Simulation summary

rev-vdW-DF2 run on Ir(acac)(CO)2(ads) → Ir(CH3C(O)CC(CH3)O)(CO)2(ads) + H(ads) on Ir(111) at a preadsorbed NH coverage of 5.6 nm⁻², 1.61 nm² cell, acac: acetylacetonate (remark: the layer has a lower arrangement that the search missed; the barrier may be far too high, as the path may not begin at the reactant's lowest pose; the layer rearranges into a higher form than its reference, and a lower one may exist; the search may have missed a lower arrangement of the layer) finished: r(C···H) of the scissile bond in the transition structure = 1.47 angstrom, rigid-slab imaginary frequency at the first-order saddle point, given as a positive number = 656 1/cm, total net Bader charge of the adsorbed species in the TS geometry = -0.57 e, ZPE(TS) − ZPE(reactant state) = -0.18 eV